Q: What does DFT-r2SCAN give for NiPdGe2 (#11)?
A: The G is 56 GPa and the Young's modulus is 149 GPa.

Q: What does DFT-HSE06 give for Ag2SiTe3 (#44)?
A: The calculated Eg is 0.00 eV.

Task: estimate the r²SCAN+U+rVV10 result for LiV(HPO4)2 (#18).
Answer: bulk modulus B 69 GPa

Task: estimate the r²SCAN+rVV10 result for AlSiCN (P3m1).
Answer: G 157 GPa and Young's modulus 380 GPa

Task: estimate the DFT-r2SCAN result for Y2MnFeO6 (P21/c).
Answer: G 83 GPa and Young's modulus 218 GPa

Task: estimate the DFT-r2SCAN result for a (100) slab of Ca5V3O12 (#62).
Answer: vacuum work function 3.55 eV

Q: What does diffusion Monte Carlo on cohesion (with LDA's fixed nodes) give for NaSCN (Pnma)?
A: The E_coh (DMC) is 4.55 eV/atom.

Q: What does DFT-r2SCAN give for Th6Mn23-type Lu6Fe23 (#225)?
A: The bulk modulus B is 130 GPa.

Q: What does r²SCAN+rVV10 give for the (10-14) surface of KYTe2 (R-3m)?
A: The E_surf is 0.41 J/m^2.

Task: estimate the diffusion Monte Carlo on cohesion (with LDA's fixed nodes, against r²SCAN) result for c-BN.
Answer: DMC correction to the cohesive energy 0.03 eV/atom

Task: estimate the derived from diffusion Monte Carlo on cohesion (with LDA's fixed nodes) and from the RPA on formation and cohesion (on r²SCAN's orbitals) result for BaBS3 (#14).
Answer: amount by which the random phase approximation underestimates the cohesive energy 0.19 eV/atom

Task: estimate the r²SCAN+rVV10 result for chalcopyrite BeSiP2.
Answer: G 76 GPa and Young's modulus 183 GPa

Task: estimate the DFT-r2SCAN result for the (001) surface of CaAg2SnS4 (P-42m).
Answer: ionization potential (IP) 5.73 eV

Q: What does r²SCAN+U give for CaFeSi2O6 (#15)?
A: The magnetization M is 0.00 μ_B/atom.

Task: estimate the the RPA on formation and cohesion (on r²SCAN's orbitals) result for rock-salt YN (Fm-3m).
Answer: RPA cohesive energy 6.44 eV/atom and energy of formation from the elements within the RPA -1.92 eV/atom
When it is measured, the cohesive energy is 6.203 eV per atom (heats of formation) and the formation enthalpy is -71.5 kcal/mol (fcc, 298 K).

Task: estimate the r²SCAN linear response result for MnCo5Ga2 (#123) (transition: Curie).
Answer: TC^MFA (linear response) 1507 K, Curie-Weiss temperature from linear response 1367 K, width of the magnon spectrum calculated by linear response 926 meV and magnon stiffness (linear response) 648 meV Å²

Q: What does the RPA on the spins' coupling (on r²SCAN+U's orbitals) give for CrSCl (Pmmn) (remark: too small to rank the orders)?
A: The E_AFM − EFM (RPA) is 1 meV per magnetic atom.

Task: estimate the HSE06 with independent particles result for Ga2AlTe3 (#12) (wavelength: 405).
Answer: HSE06 absorption coefficient at 405 nm 13.00 per μm and ε∞ (HSE06-IPA) 7.87

Q: What does DFT-r2SCAN give for the (111) surface of Mo3Ir (Pm-3n)?
A: The vacuum work function is 4.27 eV.

Q: What does PBEsol+DMFT at 600 K with a fixed double counting, paramagnetic give for Fe3CoB4 (Pm)?
A: The gap in the paramagnetic DMFT spectral function is 0.0 eV, the mass enhancement m*/m from DFT+DMFT is 2.30, the electronic specific heat coefficient γ per formula unit from dynamical mean-field theory is 63.1 mJ/(mol K²), the maximum DMFT instantaneous local moment √⟨m_z²⟩ is 1.92 μ_B and the max. long-lived local moment mz (DMFT, PM phase) is 0.94 μ_B.

Task: estimate the DFT-r2SCAN result for NbRh4Pt4 (#139).
Answer: bulk modulus B 270 GPa

Q: What does r²SCAN+rVV10 give for ZrP2Se6 (#146)?
A: The density ρ is 4.26 g/cm3, the energy above the lowest-energy combination of other phases is -2 meV/atom and the crystal binding energy relative to isolated atoms is 3.85 eV/atom.

Q: What does r²SCAN+rVV10 give for NaGeSbO5 (C2/c)?
A: The formation energy from the elements is -1.87 eV/atom.

Task: estimate the DFT-r2SCAN result for Mn2Al (#139) (nonmagnetic calculation).
Answer: density ρ 6.71 g/cm3, crystal binding energy relative to isolated atoms 3.33 eV/atom and electronic density of states at the Fermi level N(EF) 0.96 per eV per atom